We ran HISS on a missing C atom near the SiO<sub>2</sub>/4H-SiC(1-100) interface (1.2 Å into the 4H-SiC from interface 2, at a site bonded to 4 Si) (remark: one site in one model; a metastable level in HSE06; the carrier is trapped on other atoms nearby; involves a charge that breaks a bond of the interface's own; the same calculation in HSE06 missed its lab check) and found that its trap energy E<sub>T</sub> − E<sub>V</sub> for the -1/-2 transition, with E<sub>V</sub> of 4H-SiC is 2.97 eV.

When one impact of a neutral 25 eV Xe atom on fluorinated monoclinic HfO<sub>2</sub>(-111) with 18.3 × 10¹⁴ F atoms/cm² (incident along the normal, aimed at a point 0.1 Å from the highest Hf atom, on a line that passes 0.54 Å from F 1.8 Å above the top and 0.10 Å from Hf at the top, slab at 0 K, depths below the host's highest atom, negative above it) is calculated with r2SCAN molecular dynamics (remark: the total energy wasn't well conserved; one trajectory, not a mean), the potential energy change at 312 fs is 8.86 eV and the potential energy change at 396 fs is 8.12 eV.

We ran HSE06-D3(BJ)//r2SCAN+rVV10 on the reaction TiH2* + F* + H2(g) → TiH3* + HF(g) at a top Ti atom (originally bonded to 4 O and 2 F) on (101) facet of anatase TiO<sub>2</sub>, fluorinated with 10.3 F per nm² (1.16 nm² cell) (remark: not checked against measurements; a state may be metastable) and found that its ΔE<sub>uptake</sub> of the ligand is 2.55 eV.

When a Ca atom occupying a Ga lattice site in β-Ga<sub>2</sub>O<sub>3</sub> in C2/m (charge 0, spin 1/2, on the Ga site with 6 O at a mean 2.00 Å, about C1 symmetry, nucleus: Ga with 6 O at 1.93 to 2.08 Å, 3.51 Å from the atom with the most spin) is calculated with r2SCAN on HSE06 geometries, the ⁶⁹Ga quadrupolar coupling constant C<sub>Q</sub> is 8.02 MHz and the Voronoi spin population of the atom is -0.002 electrons.

When the transition state for the gas-phase protolysis reaction W(NH<sub>2</sub>)<sub>2</sub>Br<sub>3</sub> + NH<sub>3</sub> → W(NH<sub>2</sub>)<sub>3</sub>Br<sub>2</sub> + HBr (doublet path) is calculated with ωB97X-D3(BJ), the r(H–Br) for the bond being formed is 1.59 Å and the Mayer bond order of the developing hydrogen–bromine bond is 0.68.

We ran r2SCAN+rVV10//rev-vdW-DF2 on the elementary step ZrI<sub>3</sub>* → ZrI<sub>2</sub>* + I* on D0₂₃-type ZrAl<sub>3</sub>(110) with Al termination (remark: the same calculation in rev-vdW-DF2 missed its lab check) and found that its transition-state energy relative to the adsorbed reactant is 0.23 eV.

When gaseous ICl (name: iodine monochloride) is calculated with binary-encounter-Bethe (BEB) theory on G0W0 levels//ωB97X-D3(BJ) (remark: not checked against measurements), the electron impact energy at maximum σ<sub>ion</sub> is 60 eV.

When an isolated nickel adatom on the (110) surface of tantalum subjected to 1.5% tensile biaxial strain is calculated with PBEsol (remark: not checked against measurements), the minimum activation energy for surface diffusion by hopping is 0.531 eV.

When a metal–ferroelectric–metal stack (P4mm KNbO<sub>3</sub> (001) film, TiN (001) electrodes, short-circuited) (16 cation planes thick, ending in NbO2 below and KO above, rock-salt TiN strained to fit the film, started as one domain) is calculated with r2SCAN+rVV10 (remark: not checked against measurements), the principal strain ε<sub>min</sub> of the electrode constrained to the film lattice (negative if compressive) is -6.0 % and the algebraically larger principal strain of the electrode made commensurate with the film (compression negative) is -6.0 %.

We ran r2SCAN+rVV10 on rev-vdW-DF2 geometries on an ordered monolayer of the carboxylic acid C13H26O2 (R-COOH → RCOO* + ½ H2, R = dodecyl) on bare WC(0001), ending in W (4.55 molecules per nm², 1 per cell) (remark: this kind of calculation missed its lab check; such changes were mostly too negative; a carboxylate has bent over, and binds through its carbon too) and found that its change in work function after coating (Δφ) is -0.73 eV.

When the decomposition of adsorbed SiH<sub>2</sub>Cl<sub>2</sub> to adsorbed SiH<sub>2</sub>Cl and adsorbed Cl on silicon-terminated Mo<sub>3</sub>Si(110) with 8.9 preadsorbed silicon atoms per square nanometer (1.35 nm² cell) is calculated with r2SCAN+rVV10//rev-vdW-DF2 (remark: not checked against measurements), the reaction energy with each species adsorbed separately is -1.01 eV.

We ran ωB97X-D3(BJ) on the SiH<sub>2</sub>I<sub>2</sub> + Ga(CH<sub>3</sub>)<sub>3</sub> → SiHI<sub>2</sub>CH<sub>3</sub> + GaH(CH<sub>3</sub>)<sub>2</sub> TS (ligand exchange, gas phase) (singlet path) and found that its magnitude of ν<sub>imag</sub> is 183 cm^-1, its length of the additional Si-Ga bond between the two reactants is 2.62 Å, its Mayer bond order (MBO) of the additional Si–Ga bond linking the reactants is 0.27 and its sum of Hirshfeld charges on the atoms of the first reactant is -0.13 e.